DFT results

CdGeO₃ (C2/c, No. 15)
functional: r2SCAN+rVV10
formation energy: -1.7 eV per atom

Ge3SbTe6 (P21/m)
functional: r2SCAN+rVV10
formation energy: 0.0 eV per atom